compound & symmetry & theory & result \\
\hline
Sr4RuO6 & R-3c & DFT-r2SCAN & mean atomic volume 14.8 Å^3/atom \\
orthorhombic RhIr$_{2}$Sn$_{3}$ & Pnma, #62 & DFT-r2SCAN & net spin moment 0.00 μB per atom \\